1. non-crystalline InGaZnO4, O atom (bonded to 2 Ga and 1 Zn; 2.77 Å from the defect) at an O vacancy holding one H (charge -1; as H on metal; the missing O was bonded to 1 Ga and 2 Zn; nearest metals Zn at 1.9 Å, Ga at 2.0 Å, Zn at 2.1 Å, Ga at 2.6 Å and Zn at 2.9 Å): LAK on r2SCAN geometries (remark: such values missed their lab check; a learned potential made the glass; metals trap two of the electrons, and in HSE06 such forms are almost never as stable as charge +1; includes a lasting rearrangement of the glass) quadrupole coupling C_Q of ¹⁷O 4.94 MHz
2. Al(CH3)I2(ads) → Al(CH3)I(ads) + I(ads) on Al-terminated γ-TiAl(110): harmonic transition-state theory on rev-vdW-DF2 (remark: this method missed its lab check on barriers) log10 of the forward rate constant in s⁻¹ (200 °C) 12.1, log10 of the forward rate constant in s⁻¹ (300 °C) 12.1, log10 of the forward rate constant in s⁻¹ (400 °C) 12.1, log10 of the backward rate constant in s⁻¹ (300 °C, per site at unit coverages) 11.9, log10 of the reaction probability per collision from the gas (300 °C) 0.0
3. tetragonal (P42/nmc) ZrO2 with Y on 6.25% of the cation sites and compensating vacancies on 1.56% of the O sites, clamped to the polar phase's (001) plane at +2% biaxial strain, in its own lowest orientation, one quasi-random Zr30Y2O63 cell: r2SCAN+rVV10 (remark: the tetragonal cell is distorted, and is tetragonal only on average) mean Bader charge of Y 2.27 e, mean Bader charge of Zr 2.68 e, mean Bader charge of O -1.35 e
4. amorphous oxide with a metal composition of In:Ga:Zn = 3:1:2, O atom (neighbours Zn at 1.98 Å (which has 4 O), Ga at 2.01 Å (5 O), In at 2.14 Å (5 O), In at 2.37 Å (4 O); 2.31 Å from the defect) at an O vacancy holding one H (charge -1; as H on metal; the missing O was bonded to 2 In and 2 Zn; nearest metals In at 1.3 Å, In at 1.7 Å, In at 2.8 Å, Zn at 3.8 Å and Ga at 3.8 Å): DFT (r2SCAN) (remark: such values missed their lab check; a learned potential made the glass; metals trap two of the electrons, and in HSE06 such forms are almost never as stable as charge +1) quadrupole coupling C_Q of ¹⁷O -2.13 MHz, field-gradient asymmetry η 0.42
5. hydroxylated monoclinic ZrO2(-111), with 4.5 bridging OH per nm², C atom (bonded to 2 H, O and C) of intact adsorbed EtOH, coverage 0.75 per nm²: HSE06 ΔSCF on r2SCAN+rVV10 geometries (remark: its lab check passed, but had no case like this; a bond of the surface opens) core-level C 1s binding energy (from the vacuum level of the adsorbate-free surface, calibrated to one measured line) 291.30 eV
6. the reaction 2 TaCl5(g) + 11 Al(CH3)3(g) → Ta2Al(s) + 10 Al(CH3)2Cl(g) + 13 CH3(g): ωB97M(2) with measured sublimation enthalpies and rev-vdW-DF2's formation energy of the solid (remark: the same calculation in ωB97M-V missed its lab check) reaction enthalpy at 298 K 17.26 eV
7. aqueous [SnCl2(H2O)2], seesaw, singlet: B3LYP-D4/C-PCM with no outer waters O-H bond length of the most positive H 0.972 Å, zero-point energy 127.7 kJ/mol, coordination number of Sn 4
8. cyclic surface species cyclo[C(CH2CH3)CH2CH2CH2CH] on the mixed aluminum/nickel-terminated NiAl(110) face: rev-vdW-DF2 zero-point energy change on adsorption -0.01 eV, net Bader charge on the adsorbate -0.07 e, work function change on adsorption (one adsorbate per 0.94 nm²) -0.59 eV, highest harmonic wavenumber of the adsorbate 3083 cm-1